Calculations on the etch step (*CH2)(*O)2SiF + HF(g) → (*CH2)(*O)SiF2 + *OH (HF breaking the Si-O back bond; CH2 in place of one of the site's O neighbours) on α-cristobalite SiO<sub>2</sub>(101) at a single-silanol coverage of 4.9 groups/nm² (1.63 nm² cell) with r2SCAN+rVV10 yield a Si-F distance at the transition state (a bond that the reaction forms) of 1.92 Å, a O-H distance at the transition state (a bond that the reaction forms) of 1.08 Å, a scissile F–H bond length in the transition structure of 1.31 angstrom, a scissile Si–O bond length in the transition structure of 1.77 angstrom and a lower bound on the imaginary frequency of the transition state of 399 cm^-1.

Calculations on an O atom (bonded to 2 In and 2 Zn at 1.90 to 2.32 Å) in In-Ga-Zn oxide (amorphous, 10:1:1 metal atomic ratio) (defect-free, quenched sample 1) with LAK on r2SCAN geometries (remark: such values missed their lab check; a learned potential made the glass) yield a ¹⁷O quadrupole coupling constant (C_Q) of 1.84 MHz.

With r2SCAN ΔSCF on r2SCAN+rVV10 geometries, we obtain for an F atom (bonded to C; one of 6 alike) of intact adsorbed hexafluoroacetylacetone (enol) on Si-terminated bare CoSi<sub>2</sub>(111) surface (outermost trilayer Si-Co-Si) (coverage 0.91 per nm²) (remark: not checked against measurements) a core-level F 1s binding-energy shift (relative to F bonded to C in gaseous Hhfac, 1.34 Å from its heavy neighbour, after adding the adsorbate-free surface's work function) of -2.04 eV, an initial-state part of the F 1s shift (relative to F bonded to C in gaseous Hhfac, 1.34 Å from its heavy neighbour, after adding the adsorbate-free surface's work function) of -0.20 eV and a final-state (screening) part of the F 1s shift (relative to F bonded to C in gaseous Hhfac, 1.34 Å from its heavy neighbour, after adding the adsorbate-free surface's work function) of -1.84 eV.

Calculations on one Re atom on unsupported monolayer 1H-MoS<sub>2</sub> with a 21.8° tilt boundary of pentagon-heptagon pairs, Mo-Mo bonded with RPBE on r2SCAN+rVV10 geometries (remark: the same calculation in r2SCAN+rVV10 missed its lab check) yield an energy at the global minimum site vs. adatom on the pristine sheet of -4.11 eV.

Calculations on the gas-phase reaction Pt(OAc)2 → Pt(OAc) + OAc with ωB97M(2)//PBE0-D3(BJ) (remark: not checked against measurements) yield a bond dissociation enthalpy at 298 K of 478.1 kJ mol⁻¹.

With LAK ΔSCF on r2SCAN geometries, we obtain for an O atom (of a hydroxyl; neighbours Ga at 1.96 Å (which has 5 O), Zn at 2.15 Å (5 O), In at 2.63 Å (4 O); H at 0.965 Å; 0.97 Å from the defect) at interstitial H (charge -1; as a hydroxyl; nearest metals Ga at 2.5 Å, Zn at 2.7 Å, In at 3.0 Å, In at 3.2 Å and Zn at 3.6 Å) in amorphous InGaZnO4 (remark: a learned potential made the glass; metals trap two of the electrons, and in HSE06 such forms are almost never as stable as charge +1; includes a lasting rearrangement of the glass; without the cell's charged background, about 0.2 eV higher per unit of positive charge) an O 1s BE shift vs. mean O BE of the defect-free film of 1.86 eV.

With r2SCAN-D4//ωB97X-D3(BJ), we obtain for the gas-phase dissociation Si2H3 → SiH2 + SiH (parent molecule: disilenyl radical) (remark: not checked against measurements) a ΔE<sub>diss</sub>(0 K) of 2.79 eV.

With scalar-relativistic CCSD(T), we obtain for the hydrogen–iridium neutral-atom pair in isolation (lowest electronic state found, relative to the separate atoms) (remark: not checked against measurements) a V(r = 0.3 Å) of 512.4 eV, a V(r = 0.35 Å) of 352.6 eV and a V(r = 0.4 Å) of 249.7 eV.

Calculations on a C atom occupying a N lattice site neighboring a P atom occupying a Si lattice site in beta-silicon nitride (space group #176) (charge -1, spin 1/2, on the N site with 3 Si at a mean 1.74 Å, about Cs symmetry, nucleus: Si with 4 N at 1.71 to 1.74 Å, 5.87 Å from the atom with the most spin, mean of 2 alike) with PBEsol on HSE06 geometries (remark: this charge is never the stable one) yield a ∫(ρ↑ − ρ↓) dV over the atom's Voronoi cell of 0.009 electrons.

Calculations on the reaction cyclo[CH(O)CH2CH2CHCHCH]* → chd* + O* on Rh(111) (chd: 1,3-cyclohexadiene) with harmonic transition-state theory on RPBE//rev-vdW-DF2 yield a base-10 logarithm of the forward reaction rate constant in s⁻¹ at 200 °C of 6.3, a base-10 logarithm of the forward reaction rate constant in s⁻¹ at 300 °C of 7.5, a base-10 logarithm of the forward reaction rate constant in s⁻¹ at 400 °C of 8.5 and a lg(k<sub>rev</sub>/s⁻¹) at 300 °C, site-normalised, unit coverages of 3.4.

Calculations on an interstitial B atom in ZB gallium(III) arsenide with r²SCAN yield a Bader charge of the B atom in charge state +1 of 0.01 e, a Bader charge of the B atom in charge state 0 of -0.33 e and a Bader charge of the B atom in charge state -1 of -0.29 e.

With HSE, we obtain for Zr5RuSb3 (space group P63/mcm) (r2SCAN structure) a v<sub>F</sub> (Fermi-surface average) of 3.00 ×10⁵ m/s.

With r2SCAN with half a core hole, we obtain for an O atom (neighbours Zn at 1.92 Å (which has 4 O), Zn at 2.04 Å (4 O), Zn at 2.06 Å (5 O), In at 2.20 Å (5 O)) in amorphous In-Zn oxide (In:Zn = 1:3) (defect-free, quenched sample 3, 1 eV broadening, energy scale calibrated to ZnO's measured peak) (remark: such values missed their lab check; a learned potential made the glass) a X-ray absorption onset E<sub>onset</sub> at the O K edge (0.25 Mb criterion) of 531.51 eV, an O K-edge XAS centroid (528–548 eV) of 538.82 eV, a position of the 1st of 3 absorption peaks at the O K edge of 535.0 eV, an O K-edge photoabsorption peak location (no. 2 of 3) of 540.8 eV and a photon energy at the 3rd of 3 O K-edge absorption maxima of 545.0 eV.

With ωB97M-V//ωB97X-D3(BJ), we obtain for the gas-phase dissociation AuMe3⁻ → AuMe2 + CH3⁻ (remark: not checked against measurements) an energy of dissociation at 0 K of 2.96 eV.

Calculations on a Zn atom (bonded to 3 O; 2.92 Å from the defect) at an O vacancy holding one H (charge +1; as H on metal; the missing O was bonded to 1 Ga and 2 Zn; nearest metals Ga at 1.9 Å, Zn at 2.0 Å, Zn at 2.6 Å, Zn at 2.8 Å and Zn at 2.9 Å) in amorphous Ga-Zn oxide (Ga:Zn = 1:5) with HSE06 on r2SCAN geometries (remark: such values missed their lab check; a learned potential made the glass; includes a lasting rearrangement of the glass) yield a ⁶⁷Zn NQCC (C_Q) of 48.5 MHz.

Calculations on SiF(OH)<sub>2</sub>(g) dissociating to SiF(OH)(g) and OH(g) with CCSD(T)//ωB97X-D3(BJ) (remark: not checked against measurements) yield a ΔE<sub>diss</sub>(0 K) of 3.38 eV.

Calculations on an interstitial Cl atom in B-tantala (space group #15) with r2SCAN with HSE06 band edges (remark: a lower state may be missing; the host's gap is unsure) yield a trap level E<sub>t</sub> − E<sub>v</sub> (+1/-1) of 2.72 eV and a trap depth E<sub>c</sub> − E<sub>t</sub> (+1/-1) of 2.02 eV.

With r2SCAN with HSE06 band edges, we obtain for an interstitial Li atom in zinc-blende ZnSe (in the growth that favours it most, with chemical potentials relative to the elements of -1.29 eV for Li) (remark: a lower state may be missing; not checked against measurements) a formation energy E<sub>f</sub> of the defect with charge +1 for a Fermi level at the top of the valence band of -0.88 eV and a formation energy with the Fermi level at midgap of 0.33 eV.

With r2SCAN+rVV10, we obtain for an unsupported 5-cation-layer Hf<sub>0.5</sub>Zr<sub>0.5</sub>O<sub>2</sub> (-111) slab cleaved from the monoclinic P21/c phase (Hf and Zr in alternate planes, with 4 × (O replaced by NH) on each face per 44 Å² cell) (remark: not checked against measurements; sensitive to the arrangement of H) a vertical distance from cation layer 1 to cation layer 2, counted from the face where the vacuum level is higher of 3.129 angstrom, a vertical distance from cation layer 2 to cation layer 3, counted from the face where the vacuum level is higher of 3.163 angstrom, a vertical distance from cation layer 3 to cation layer 4, counted from the face where the vacuum level is higher of 3.156 angstrom and a vertical distance from cation layer 4 to cation layer 5, counted from the face where the vacuum level is higher of 3.125 angstrom.

Calculations on Cl⁻ substitution at [Hf(OH)<sub>6</sub>]²⁻ in water (consuming H⁺ and giving [HfCl(OH)<sub>5</sub>]²⁻ + H<sub>2</sub>O) with r2SCAN-D4/SMD//B3LYP-D4 with 12 explicit outer waters (remark: not checked against measurements, and ωB97M-V/SMD's mean absolute error on binding constants is 1.8 log units; a structure keeps a stray imaginary mode) yield a log_10 K (25 °C) of 3.9.

Calculations on the removal of one surface atom as Al(g) on initially bare Al(110), after adsorbing 26.7 H per nm² (0.90 nm² cell) with RPBE//r2SCAN+rVV10 (remark: not checked against measurements; a rebuilt layer, which a real surface needn't reach; an upper bound) yield a lowest removal energy found among the sites, with any ligands supplied by the surface of 3.12 eV.

With PBEsol ΔSCF on r2SCAN geometries, we obtain for a P atom occupying an O lattice site in β-gallium(III) oxide (space group #12) (charge +1, on the O site with 3 Ga at 1.84 to 1.94 Å, atom: P with 1 O at 1.74 Å and 3 Ga at 2.22 to 2.24 Å, part of the defect) (remark: such values missed their lab check, which had only other elements) a P 2p binding energy minus that of phosphorus substituting for gallium in charge state +2 of -4.09 eV.

Calculations on thermal ALD of Mo on Mo(110) using MoF<sub>6</sub> followed by AlH<sub>3</sub>(N(CH<sub>3</sub>)<sub>3</sub>) (doses: 10 Pa for 2 s then 100 Pa for 10 s, with 5 s purges) with a mean-field microkinetic model on optB88-vdW//rev-vdW-DF2 (worse than guessing on published processes) (remark: this model missed its lab check; some by-products' volatility is assumed; saturation is unsure, as dense layers rebuild the surface; no growth of Mo, with solid AlF3 favoured; that may be false, as this functional puts deposition too far uphill; the co-reactant alone keeps depositing its own metal) yield a net areal density of Mo atoms added per cycle at 100 °C of 0.00 atoms/nm².

With PBE0-D3(BJ)/SMD//B3LYP-D4, we obtain for the splitting of the Ge-Ge bond by aqueous F⁻ in the GeH(GeH<sub>3</sub>)(OH)-GeH<sub>3</sub> cluster representing germanium (3 further explicit waters, etchant at 1 mol/L, direct path with no adduct) (remark: this method missed its lab check) a reactant-complex free energy at 25 °C, referenced to the free reactants of 26.0 kJ mol⁻¹, a TS1 Gibbs energy minus the sum of the isolated reactant Gibbs energies (Ge-F formation, Ge-Ge scission, T = 25 °C) of 119.4 kJ mol⁻¹, a ΔG of the intermediate vs. separated reactants (bond broken, new group bound to the center, 25 °C) of 110.9 kJ mol⁻¹, a ΔG‡(TS2, H transfer) measured from the separated reactants at 25 °C of 124.6 kJ mol⁻¹ and a product-complex free energy at 25 °C, referenced to the free reactants of 62.4 kJ mol⁻¹.

With r2SCAN+rVV10, we obtain for polar orthorhombic (Pca21) Hf<sub>0.5</sub>Zr<sub>0.5</sub>O<sub>2</sub> with Y on 6.25% of the cation sites and compensating vacancies on 1.56% of the O sites ((111) film at -2% biaxial strain, one quasi-random Hf15Zr15Y2O63 cell) an effective coordination of Y atoms of 6.4, a mean Y bond length of 2.242 angstrom, an effective coordination of Hf atoms of 6.7, a mean Hf bond length of 2.117 angstrom, an effective coordination of Zr atoms of 6.6 and a mean Zr bond length of 2.129 angstrom.

Calculations on SiClF<sub>2</sub>* dissociation to SiF<sub>2</sub>* + Cl* on Si-terminated IrSi(011) (cell axes ordered b < a < c) with optB88-vdW//rev-vdW-DF2 (remark: the same calculation in rev-vdW-DF2 missed its lab check) yield an activation barrier relative to the adsorbed reactant of 0.06 eV.

With RPBE, we obtain for SrPd5 (space group P6/mmm) (remark: not checked against measurements) an electron-phonon coupling constant λ of 0.341, a λ<sub>tr</sub> along the a axis of 0.346, a λ<sub>tr</sub> along the c axis of 0.405 and a logarithmic average phonon frequency ω<sub>log</sub> of 10.1 meV.

Calculations on migration of the N interstitial in orthorhombic titanium monosilicide (space group #62) (in the fastest direction, along [010], under 1 bar of N2, as if the solution stayed dilute and no compound formed) with RPBE + harmonic transition-state theory on rescaled r2SCAN geometries and vibrations (remark: not checked against measurements) yield a log10 permeability in atoms/(m·s) at 100 °C of -7.1, a log10 permeability in atoms/(m·s) at 400 °C of 4.0 and a log10 permeability in atoms/(m·s) at 800 °C of 9.3.

With r²SCAN, we obtain for an O atom (bonded to 2 Ga and 1 Zn; 2.78 Å from the defect) at an O vacancy (charge +2; the missing O was bonded to 3 Ga; nearest metals Ga at 2.0 Å, Ga at 2.2 Å, Ga at 2.4 Å, Zn at 3.1 Å and Ga at 3.1 Å) in amorphous gallium zinc oxide with an atomic Ga:Zn ratio of 2:1 (remark: not checked against measurements; a learned potential made the glass; without the cell's charged background, about 0.2 eV higher per unit of positive charge; with the core hole its sign may differ) an O 1s BE shift (initial state only) vs. mean O BE of the defect-free film of 0.02 eV and an initial-state O 1s core-level binding energy shift relative to the same atom in the defect-free structure of 0.10 eV.

Calculations on SiCl<sub>2</sub>I_ads → SiClI_ads + Cl_ads on silicon-terminated tetragonal WSi<sub>2</sub>(112) with harmonic transition-state theory on optB88-vdW//rev-vdW-DF2 (remark: the same calculation in rev-vdW-DF2 missed its lab check on barriers; the saddle has no imaginary mode on a rigid slab) yield a base-10 logarithm of the forward reaction rate constant in s⁻¹ at 200 °C of 10.1, a base-10 logarithm of the forward reaction rate constant in s⁻¹ at 300 °C of 10.5, a base-10 logarithm of the forward reaction rate constant in s⁻¹ at 400 °C of 10.8 and a lg(k<sub>rev</sub>/s⁻¹) at 300 °C, site-normalised, unit coverages of 7.1.

With HSE06 on r2SCAN+rVV10 geometries, we obtain for polar orthorhombic (Pca21) Hf<sub>0.5</sub>Zr<sub>0.5</sub>O<sub>2</sub> with Sb on 6.25% of the cation sites and compensating vacancies on 1.56% of the O sites (stress-free, one quasi-random Hf15Zr15Sb2O63 cell, uniform polarization reversal through the tetragonal structure) (remark: not checked against measurements; the tetragonal structure is distorted) a barrier height for polarization switching of 52.6 meV per formula unit.

Calculations on Cl_O point defect in a-Al<sub>2</sub>O<sub>3</sub> sandwiched by Ru(0001) contacts (2.0 Å from the electrode's outer plane at interface 1, at a site bonded to 2 Al + 1 Ru, 10.5×10¹³ per cm²) with GGA-PBEsol (remark: one site in one model; the defect moves or rebonds away from this site) yield a Bader charge transfer from defect to electrode, in electrons gained by the electrode of 0.62 and an atoms-in-molecules (AIM) net charge on the chlorine atom of -0.48 e.